Calculated properties

Compound; Symmetry; Method; net magnetic moment μ [μ_B/atom]
YBr3; R-3; HSE06+D3; 0.0
La2IrAu; Pmc21; r²SCAN; 0.0